First-principles data

## Cl at the Σ5 (210)[001] symmetric tilt grain boundary in fcc Rh, substituting on the most compressed Rh site, one solute atom per 0.81 nm²
r²SCAN results
remark: this method missed its lab check
segregation energy relative to a substitutional site in bulk Rh (negative = favorable segregation): -0.53 eV